| Compound | Symmetry | System | Method | Result |
|---|---|---|---|---|
| Ca<sub>4</sub>LaN<sub>3</sub> | R-3m | spin-orbit: if heavy | r2SCAN meta-GGA | ρ(300 K) for 8 nm × 8 nm wire (r2SCAN, SOC-corrected where applicable) 29.3 μΩ·cm |
| Au<sub>2</sub>InAlTe<sub>4</sub> | I222 | temperature: 600, bands: hse06, carriers: holes, doping: 19 | perturbation theory (r²SCAN) | high-frequency dielectric constant used as input to AMSET 8.0 |
| LiCa4Al6Ge6 | Im-3m | - | r2SCAN meta-GGA | net magnetization 0.0 μ_B/atom |
| NbGe | Pnma | - | r2SCAN meta-GGA | mean atomic volume 17 Å³ per atom |